Calculated properties

| Formula | Case | Method | Remark | Result |
|---|---|---|---|---|
| hydroxylated β-Ga2O3(010) with 5.8 terminal and 5.8 bridging OH/nm² | reaction OH* + tBuOH → OtBu* + H2O (surface group's replacement), 1.37 nm² supercell | ωB97M-V//r²SCAN+rVV10 | not checked against measurements; the barrier may be largely the molecule's release from another site | energy barrier measured from the adsorbed state 0.94 eV; ΔE‡ measured from the infinitely separated reactants -0.13 eV; reverse barrier from the adsorbed products 0.86 eV; effective energy barrier including the desorption step (largest climb from any state to any later state) 0.94 eV |
| β-Si3N4(0001) with 6.0 NH2 and 6.0 NH per nm² | reaction N-H* + AlBr3 → N-AlBr2* + HBr (first ligand exchange), 1.50 nm² cell | rev-vdW-DF2//r²SCAN+rVV10 | r2SCAN+rVV10 missed its lab check on barriers; a higher saddle may lie on the way; the saddle may be that of another motion | reaction barrier with respect to the adsorbed initial state 1.37 eV; energy of the activated complex with the isolated reactants taken as zero -0.81 eV; reverse reaction barrier, measured from an intermediate 0.35 eV; overall Ea (max. rise from any state to a later state, incl. desorption) 1.69 eV |
| HfF4 (100) | ligand transfer F* + BCl3 → Cl* + BFCl2, which hands Cl to a top Hf atom (originally bonded to 6 F; already with 2 Cl in place of as many F), 1.52 nm² supercell | r²SCAN+rVV10 | this method missed its lab check on barriers; other bonds change too | energy barrier from the adsorbed state 0.52 eV; relative energy of the transition state, with the separated reactants as zero 0.20 eV; reverse barrier from the adsorbed products 0.69 eV; overall activation barrier including product desorption (maximum energy increase from any state to a subsequent one) 0.69 eV |
| otherwise clean GaAs(110) | reaction CH3* + H* → CH4(g) (recombinative desorption) at two bonded surface atoms (Al-CH3 and As-H), 1.35 nm² cell | RPBE//r²SCAN+rVV10 | r2SCAN+rVV10 missed its lab check on barriers; a higher saddle may lie on the way | activation energy barrier (Ea) 1.37 eV; reverse barrier from the adsorbed products 1.61 eV |
| silanol-terminated SiO2(101) in the α-cristobalite structure, αOH = 4.9 OH/nm² (single silanols only) | reaction O-H* + Ir(EtCp)(cod) → O-Ir(cod)* + EtCpH (first ligand exchange; cod = 1,5-cyclooctadiene), 1.63 nm² supercell | RPBE//r²SCAN+rVV10 | r2SCAN+rVV10 missed its lab check on barriers; the saddle may be that of another motion | Ea,fwd, largest local-minimum-to-saddle rise 1.66 eV; ΔE‡ measured from the infinitely separated reactants 2.04 eV; reverse activation barrier, largest minimum-to-saddle rise 0.56 eV |
| clean a-InGaZnO4 | etch step CHF3(g) → CHF2 (on 1 O) + F (on 1 Ga), with the surface's O-Ga parted (CHF3 breaking its C-F bond), 1.16 nm² supercell | ωB97M-V//r²SCAN+rVV10 | not checked against measurements; a lower path may exist; one patch of a glass that a learned potential made | energy barrier from the adsorbed state 2.15 eV; relative energy of the transition state, with the separated reactants as zero 1.41 eV; barrier height for the reverse reaction 3.38 eV |
| clean Ge(001)-(2×1) apart from the reaction site | reaction AlCl2* → AlCl* + Cl* (decomposition of an adsorbed fragment; the group's Cl moves to a surface Ge atom that is bonded to its site, and its Al atom bonds to a surface Ge atom that is two bonds from its site) at neighbouring atoms of two dimers in one row (Ge-AlCl2 and Ge-Cl), 2.56 nm² supercell | RPBE//r²SCAN+rVV10 | r2SCAN+rVV10 missed its lab check on barriers; a higher saddle may lie on the way; a state with two lone dangling bonds may have a lower, spin-polarized form; the surface rearranged as it relaxed | activation energy barrier (Ea) 1.28 eV; reverse activation barrier Ea(rev) 0.08 eV |
| bare Ti(0001) | reaction Ti(NMe2)4 → Ti(NMe2)3* + NMe2* (dissociative adsorption), 1.19 nm² cell | r²SCAN+rVV10 | this method missed its lab check on barriers; a higher saddle may lie on the way; its electronic state is in doubt; r2SCAN+rVV10's magnetism here may be an artefact; the saddle covers only a later part of the step | forward barrier from the beginning of the reaction path 0.05 eV; overall barrier height, largest energy difference between any state and a later, higher one 0.05 eV |